Pd3InSn2 (Cmcm) by AM05 -> density of states within about 0.4 eV of the Fermi level 0.461 states/eV per atom
SrSnO3 (R-3c), lead atom occupying a tin lattice site, 1 in 8 by vdW-DF2 -> substitution energy 2.38 eV